NaAg(NO2)2 (Fdd2) by DFT-r2SCAN → electron effective mass 5.80 electron masses
SrLaON (Pbcm) by DFT-r2SCAN → electrons per atom (filled shells, N 2p) 4.1, band centre from the valence band top (filled shells, N 2p) -1.13 eV
TaCoNiZn (F-43m) by DFT-r2SCAN → electrons per atom (filled shells, Zn 3d) 9.9, band centre from the Fermi level (filled shells, Zn 3d) -7.40 eV
YZrB4 (P6/mmm) by DFT-r2SCAN → bulk modulus 202 GPa
MgAl2I8 (C2/m) by r2SCAN+rVV10 → electron density of states mass 1.0 m_e, effective density of conduction states at 300 K 2.6e+19 per cm³, distance to the next conduction band 0.58 eV, hole mass 1.9 m_e, hole density of states mass 3.6 m_e, effective density of valence states at 300 K 1.7e+20 per cm³
Y4Rh5In (P4/mmm) by DFT-r2SCAN → bulk modulus 124 GPa
Sc5Pd2Bi (I4/mcm) by DFT-r2SCAN → field gradient Vzz (Pd) 7.73 ×10²¹ V/m², field gradient's asymmetry (Pd) 0.32, quadrupole coupling size (Pd) 123 MHz, highest NQR line (Pd) 36.3 MHz, field gradient Vzz (Bi) 4.51 ×10²¹ V/m², field gradient's asymmetry (Bi) 0.00
Ca2Rh3PtGe4 (P-4m2) by DFT-r2SCAN → states at the Fermi level per eV per atom of its element (Ca 3d) 0.42, states at the Fermi level per eV per atom of its element (Rh 4d) 0.64, states at the Fermi level per eV per atom of its element (Pt 5d) 0.29, states at the Fermi level per eV per atom of its element (Ge 4s) 0.051, states at the Fermi level per eV per atom of its element (Ge 4p) 0.51
MoCo2Zn (P4/mmm) by DFT-r2SCAN → permittivity at 633 nm (ε1) 4.7, permittivity at 633 nm (ε2) 30
BaCa2SbAs (P4mm) by DFT-HSE06 → calculated least direct gap 2.39 eV, calculated band gap with spin-orbit coupling 2.13 eV, calculated least direct gap with spin-orbit coupling 2.22 eV
In(NO3)3·5H2O (C2/c) by r2SCAN+rVV10 → electron mass (at 16° from the normal to the bc plane) 9.3 m_e, electron mass (along b) 21 m_e, electron mass (at 16° from c) 47 m_e
Sr3CuSb2O9 (C2/m) by DFT-r2SCAN → sizes of spin moments (with spin-orbit coupling, Cu) 0.69 μB
ScZr5N6 (C2/m) by DFT-r2SCAN → elastic constant (C11) 462 GPa, elastic constant (C12) 144 GPa, elastic constant (C13) 157 GPa, elastic constant (C22) 462 GPa, elastic constant (C23) 168 GPa, elastic constant (C33) 440 GPa
La5Ge2P2 (Cmce) by r2SCAN+rVV10 → band centre from the Fermi level (filled shells, Ge 4p) -1.92 eV, electrons per atom (filled shells, P 3p) 3.8, band centre from the Fermi level (filled shells, P 3p) -2.72 eV
CaBi2PuO8 (Cmmm) by DFT-r2SCAN → formation energy -2.0 eV per atom
V12IrGa3 (Pmmm) by DFT-r2SCAN → states at the Fermi level per eV per atom of its element (V 3d) 1.22, states at the Fermi level per eV per atom of its element (Ir 5d) 0.20, states at the Fermi level per eV per atom of its element (Ga 4s) 0.020, states at the Fermi level per eV per atom of its element (Ga 4p) 0.20
Tl3NpSb2Te6 (C2/m) by r2SCAN+rVV10 → electron mass (at 11° from [10−1]) 0.097 m_e, electron mass (along b) 0.49 m_e, electron mass (at 15° from [101]) 0.57 m_e
KC6O3NH2Cl2 (P-1) by r2SCAN+rVV10 → gap slope with pressure -103 meV/GPa, calculated gap slope with log volume 0.93 eV, calculated least direct gap slope with log volume 0.82 eV, hydrostatic bulk modulus 9.1 GPa
Fe2RhO6 (P4_2/mnm) by r2SCAN+U → colour CIELAB (L*) 66, colour CIELAB (a*) 3, colour CIELAB (b*) 7, colour CIELAB (C*) 7
SrZnAsF (P4/nmm) by DFT-r2SCAN → distance to the next valence band 0.00 eV
C12H8Ag2N4 (C2/c) by r2SCAN+rVV10 → nearest neighbours (C–H) 1.08 Å, nearest neighbours (C–N) 1.34 Å, nearest neighbours (C–C) 1.38 Å, nearest neighbours (Ag–N) 2.08 Å
Sc2Zr4In3 (C2/m) by DFT-r2SCAN → mean Bader charge (Sc) 1.28 e, mean Bader charge (Zr) 0.40 e, mean Bader charge (In) -1.38 e
Sr2Rh2Al (Immm) by DFT-r2SCAN → colour CIELAB (L*) 73, colour CIELAB (a*) 1, colour CIELAB (b*) 2, colour CIELAB (C*) 2
Ag3SF2 (Immm) by DFT-r2SCAN → elastic constant (C44) 3.9 GPa, elastic constant (C55) 10.2 GPa, elastic constant (C66) 4.7 GPa